First-principles data

When Ag substituting for Mg in MgGeP2 in I-42d (6.25% Ag) is calculated with r2SCAN (remark: doubtful: the moment doesn't fit the electron count, so bands are partly filled on this k-mesh), the total spin magnetic moment of the cell is 0.775 Bohr magnetons and the maximum atom-resolved spin moment is 0.103 Bohr magnetons.

We ran r2SCAN+D4 on Ga on the Zn site (GaZn) (site 4 of 4) in rhombohedral Zn6SSe5 in No. 146 (1 out of 24) (remark: doubtful: the moment doesn't fit the electron count, so bands are partly filled on this k-mesh) and found that its total spin magnetic moment of the cell is 0.750 Bohr magnetons and its maximum atom-resolved spin moment is 0.201 Bohr magnetons.

When Bi substituting for Se (site 1 of 9) in Hf3Zr2SSe9 in P3m1 (1 in 36) is calculated with r2SCAN+D3(BJ) (remark: doubtful: the moment doesn't fit the electron count, so bands are partly filled on this k-mesh), the total spin magnetic moment of the cell is 0.556 Bohr magnetons and the maximum atom-resolved spin moment is 0.198 Bohr magnetons.

When Sb on the Te site (SbTe) (site 3 of 4) in trigonal Zn2SeTe in No. 156 (1 out of 12) is calculated with LDA (remark: doubtful), the total spin magnetic moment of the cell is 0.411 Bohr magnetons and the maximum atom-resolved spin moment is 0.120 Bohr magnetons.

When Cd on the Si site (CdSi) in ringwoodite (Mg2SiO4) (25% Cd substitution) is calculated with PBEsol+D3(BJ), the total spin magnetic moment of the cell is 1.999 Bohr magnetons and the maximum atom-resolved spin moment is 0.354 Bohr magnetons.

We ran SCAN+rVV10 on a neutral vacant F site (VF) in monoclinic KGeF2Cl in No. 11 (simulation box of 40 atoms) and found that its total spin magnetic moment of the cell is 1 Bohr magnetons and its maximum atom-resolved spin moment is 0.295 Bohr magnetons.

When Cl substituting for O in Ba2ScBiO6 in R-3 (1 in 18) is calculated with rev-vdW-DF2, the total spin magnetic moment of the cell is 0.940 Bohr magnetons and the maximum atom-resolved spin moment is 0.160 Bohr magnetons.

We ran r2SCAN+rVV10 on Si substituting for Sb in Cs4Au2AsSb in Amm2 (1 in 4) and found that its total spin magnetic moment of the cell is 1 Bohr magnetons and its maximum atom-resolved spin moment is 0.222 Bohr magnetons.

When a neutral vacant Ni site (VNi) (site 2 of 3) in rhombohedral Ba6Ni5O15 in No. 155 (simulation box of 26 atoms) is calculated with CAM-B3LYP, the total spin magnetic moment of the cell is 2 Bohr magnetons.

We ran r2SCAN+rVV10 on a neutral vacant Au site (VAu) (site 1 of 2) in triclinic AuAsS4 in No. 2 (simulation box of 36 atoms) and found that its total spin magnetic moment of the cell is 1 Bohr magnetons and its maximum atom-resolved spin moment is 0.229 Bohr magnetons.

We ran r2SCAN+rVV10 on Ge on the Bi site (GeBi) in monoclinic ZnBi2O4 in No. 12 (1 out of 8) and found that its total spin magnetic moment of the cell is 1 Bohr magnetons and its maximum atom-resolved spin moment is 0.156 Bohr magnetons.

We ran AM05 on a neutral As vacancy (next to 2 Al and 2 Ga) in Ga5AlN4As2 in Cm (36-atom cell) (remark: doubtful) and found that its total spin magnetic moment of the cell is 0.216 Bohr magnetons and its maximum atom-resolved spin moment is 0.011 Bohr magnetons.

When Zn on the Ga site (ZnGa) in monoclinic GaSi3C3N in No. 6 (1 out of 4) is calculated with r2SCAN+D3(BJ)-ATM, the total spin magnetic moment of the cell is 1 Bohr magnetons and the maximum atom-resolved spin moment is 0.260 Bohr magnetons.

When Bi on the Mn site (BiMn) in orthorhombic MgMnHfSe4 in No. 74 (1 out of 4) is calculated with r2SCAN (remark: doubtful: the moment doesn't fit the electron count, so bands are partly filled on this k-mesh), the total spin magnetic moment of the cell is 5.16 Bohr magnetons and the maximum atom-resolved spin moment is 4.515 Bohr magnetons.

We ran PBEsol on As on the Sb site (AsSb) in monoclinic Ca2MnSbO6 in No. 12 (1 out of 4) (remark: not the ground state) and found that its total spin magnetic moment of the cell is 16 Bohr magnetons and its maximum atom-resolved spin moment is 3.256 Bohr magnetons.

We ran r2SCAN on Sr on the Sc site (SrSc) in 2H-ScCuO2 (1 out of 8) and found that its total spin magnetic moment of the cell is 1 Bohr magnetons and its maximum atom-resolved spin moment is 0.124 Bohr magnetons.